initially clean m-HfO₂(1̄11) carrying 10.7 added HBr per nm², recoil ejection of H3O from the surface, H₃O kicked as a whole along the outward surface normal, no covalent bonds to the surface, O 1.57 Å below the highest atom, 1.31 nm² cell, 0 K; r2SCAN; mean d_O-H within the group before the kick 1.01 Å; H-Br distance at its nearest contact with the surface (before the kick) 1.98 Å; Q_Bader(group) before recoil 0.69 e; net atomic charge from Bader analysis of the O atom about to be kicked -1.36 e